{"formula": "TaRu on H-terminated diamond(001)", "xc": "r2SCAN", "interface energy [J/m²]": 2.12}
{"formula": "Te substituting for Si at the C54-TiSi₂(311)/Si(111) interface", "case": "sheet concentration of 1.3×10¹⁴ atoms/cm²", "xc": "r2SCAN", "remark": "the contact is strongly strained; an idealized interface; this method failed its lab check", "relative energy when substituting for Si in the bulk-like region of Si (main interface site = 0) [eV]": 1.79, "relative energy (Si site in the 3rd Si atomic layer vs. main interface site) [eV]": 0.57, "relative energy (Si site in the 2nd Si atomic layer vs. main interface site) [eV]": 0.00, "relative energy when substituting for Si in the first Si atomic layer (main interface site = 0) [eV]": 0.48, "E(X_Si, C54-TiSi₂ layer 1) − E(X, main interface site) [eV]": 0.23, "E(X_Si, bulk C54-TiSi₂) − E(main interface site) [eV]": 0.64}
{"formula": "monoclinic CuNbO₃(110)/scheelite ZrGeO₄(112)", "xc": "r²SCAN+rVV10", "ideal work of separation (W_sep) [J/m²]": 1.79, "d_min (film–substrate) [angstrom]": 1.75, "interface dipole [eV]": -0.14}
{"formula": "film of Sn(100) on scheelite-type CaWO₄(112)", "xc": "r²SCAN+rVV10", "remark": "this method failed a lab check: a work of adhesion's change between two substrates", "separation work [J/m²]": 0.40, "work of adhesion Wad (at most 2γ_metal) [J/m²]": 0.40, "wetting angle θ [°]": 109}
{"formula": "bct In(110)/orthorhombic SrSi₆N₈(100)", "xc": "r²SCAN+rVV10", "remark": "this method failed a lab check: work of separation", "ideal work of separation (W_sep) [J/m²]": 1.47}
{"formula": "GdSi/CdZnTe₂(001) interface", "xc": "r2SCAN", "interface energy [J/m²]": -0.43}
{"formula": "crystalline Nb₃VN₄ electrode on a-HfO₂, with 4.5 O/nm² at the interface", "xc": "r2SCAN", "remark": "a learned potential made the glass; this method failed its lab check", "WF_eff [eV]": 4.956}
{"formula": "benitoite-type BaTiSi₃O₉(112̄0) grown on orthorhombic SiS₂(100)", "xc": "r²SCAN+rVV10 with HSE06 band edges", "valence-band edge of BaTiSi₃O₉ above that of SiS₂ [eV]": -2.49, "conduction-band edge of BaTiSi₃O₉ above that of SiS₂ [eV]": -1.30}
{"formula": "a-SiO₂/largely crystalline HfO₂ stack with a dipole layer of 75% Sc/25% La oxide", "xc": "r²SCAN with HSE06's opening", "remark": "a learned potential made the glass", "theoretical band gap of the slab [eV]": 5.122}
{"formula": "hexagonal Re(0001)/rhombohedral GeTe(112̄0)", "xc": "r²SCAN+rVV10", "remark": "this method failed a lab check: work of separation", "ideal work of separation (W_sep) [J/m²]": 2.53}
{"formula": "film of Mo(110) on spinel-type MgAl₂O₄(001)", "xc": "r²SCAN+rVV10 with HSE06 band edges", "n-type Schottky barrier height [eV]": 2.83}
{"formula": "tetragonal MoO₂(001)/orthorhombic Mg₂SiO₄(010)", "xc": "r²SCAN+rVV10 with HSE06 band edges", "remark": "this method failed a lab check: a barrier's change between two metals on one substrate", "n-type Schottky barrier height [eV]": 2.55, "p-type Schottky barrier height [eV]": 4.23}
{"formula": "interface of AlGaSb (Al fraction 0.6875) with InAsSb (Sb fraction 0.25) on a (001) GaSb substrate", "xc": "HSE06 + spin-orbit coupling", "conduction-band edge of InAs₀.₇₅Sb₀.₂₅ above that of Al₀.₆₈₇₅Ga₀.₃₁₂₅Sb [eV]": -1.336, "valence-band edge of Al₀.₆₈₇₅Ga₀.₃₁₂₅Sb above that of InAs₀.₇₅Sb₀.₂₅ [eV]": 0.059, "theoretical band gap of Al₀.₆₈₇₅Ga₀.₃₁₂₅Sb [eV]": 1.335, "theoretical band gap of InAs₀.₇₅Sb₀.₂₅ [eV]": 0.059}
{"formula": "vertical MoSeTe/MoSi₂N₄ heterostructure of monolayers", "xc": "HSE06 with r²SCAN's spin-orbit shift", "theoretical band gap of MoSi₂N₄ [eV]": 2.396, "theoretical band gap of MoSeTe [eV]": 1.592}
{"formula": "orthorhombic Ca₂Si(001) grown on MoSi2-type OsAl₂(110)", "xc": "r²SCAN+rVV10 with HSE06 band edges", "valence-band edge of Ca₂Si above that of OsAl₂ [eV]": -0.02, "conduction-band edge of Ca₂Si above that of OsAl₂ [eV]": -0.38}
{"formula": "a-P₀.₉Y₀.₁O₂.₄ on GaN", "xc": "r²SCAN with hybrid band edges", "remark": "a learned potential made the glass", "hole tunneling barrier [eV]": 1.055}
{"formula": "a-Sn₀.₇Al₀.₃O₁.₈₅ on InGaAs₂", "xc": "dielectric-dependent PBE0", "remark": "a learned potential made the glass; this method failed its lab check", "theoretical band gap of the dielectric [eV]": 3.742}
{"formula": "film of TiN(001) on ThH2-type Pt₂Si(101)", "xc": "r²SCAN+rVV10", "separation work [J/m²]": 1.88, "work of adhesion Wad (at most 2γ_metal) [J/m²]": 1.88, "wetting angle θ [°]": 87, "equilibrium interface separation deq [angstrom]": 2.18}
{"formula": "Pm-3m ScPt3(100) on P-3m1 Ce2N2Se(01-11)", "xc": "r²SCAN+rVV10", "remark": "this method failed a lab check: work of separation", "ideal work of separation (W_sep) [J/m²]": 2.12}
{"formula": "cubic NiAl(111)/monoclinic AlNbO₄(001)", "xc": "r²SCAN+rVV10", "d_min (film–substrate) [angstrom]": 1.87, "interface dipole [eV]": 0.75}
{"formula": "cubic LaP(100) grown on hexagonal CdSe(101̄0)", "xc": "r²SCAN+rVV10 with HSE06 band edges", "valence-band edge of LaP above that of CdSe [eV]": 0.92, "conduction-band edge of LaP above that of CdSe [eV]": -0.47}
{"formula": "tetragonal AlInP₂(100) [zincblende (110)]/orthorhombic PbBi₂S₄(001)", "xc": "r²SCAN+rVV10", "ideal work of separation (W_sep) [J/m²]": 0.99, "d_min (film–substrate) [angstrom]": 2.28, "interface dipole [eV]": -0.35}
{"formula": "P63/mcm Ti5Si3(10-10) on Ia-3 Dy2O3(110)", "xc": "r²SCAN+rVV10 with HSE06 band edges", "remark": "this method failed a lab check: a barrier's change between two metals on one substrate; 4f levels left out", "n-type Schottky barrier height [eV]": 0.81, "p-type Schottky barrier height [eV]": 4.68}
{"formula": "TaPt2 on H-terminated diamond(111)", "xc": "r²SCAN with HSE06 band edges", "remark": "this method failed its lab check", "n-type Schottky barrier height [eV]": 4.71, "p-type Schottky barrier height [eV]": 0.59}
{"formula": "ErPt₃/Si(110) interface", "xc": "r²SCAN with HSE06 band edges", "remark": "this method failed its lab check; 4f levels left out", "n-type Schottky barrier height [eV]": 0.63, "p-type Schottky barrier height [eV]": 0.49}
{"formula": "I4/mmm MoSi2(001) on Pmc21 ScAlN2(010) [wurtzite (10-10)]", "xc": "r²SCAN+rVV10", "remark": "this method failed a lab check: work of separation", "ideal work of separation (W_sep) [J/m²]": 2.28}
{"formula": "Sr0.5Ca0.5ZrO3/Sr0.5Ca0.5SnO3 on Ba0.5Pb0.5TiO3(001)", "xc": "a dielectric-dependent hybrid + spin-orbit coupling", "valence-band edge of Sr₀.₅Ca₀.₅ZrO₃ above that of Sr₀.₅Ca₀.₅SnO₃ [eV]": 0.286, "theoretical band gap of Sr₀.₅Ca₀.₅ZrO₃ [eV]": 5.934, "theoretical band gap of Sr₀.₅Ca₀.₅SnO₃ [eV]": 4.775}
{"formula": "tetragonal WB(001)/rhombohedral Ba₃Nb₂O₈(0001)", "xc": "r²SCAN+rVV10", "d_min (film–substrate) [angstrom]": 3.27, "interface dipole [eV]": 1.09}
{"formula": "P4/nmm LaSF(001) on C2/c Ba2ZnO3(001)", "xc": "r²SCAN+rVV10 with HSE06 band edges", "valence-band edge of LaSF above that of Ba₂ZnO₃ [eV]": 0.69, "conduction-band edge of LaSF above that of Ba₂ZnO₃ [eV]": -1.43}
{"formula": "rhombohedral La₄Ti₃O₁₂(101̄4)/cubic AlAs(100)", "xc": "r²SCAN+rVV10", "ideal work of separation (W_sep) [J/m²]": 1.95, "d_min (film–substrate) [angstrom]": 1.73, "interface dipole [eV]": -2.68}
{"formula": "orthorhombic P(010) grown on tetragonal SmSF(001)", "xc": "r²SCAN+rVV10 with HSE06 band edges", "remark": "4f levels left out", "valence-band edge of P above that of SmSF [eV]": 2.24, "conduction-band edge of P above that of SmSF [eV]": 0.59}
{"formula": "pyrochlore-type La₂Zr₂O₇(110)/body-centered cubic W(110)", "xc": "r²SCAN+rVV10", "remark": "this method missed its lab check", "out-of-plane static dielectric constant of the film": 28.3}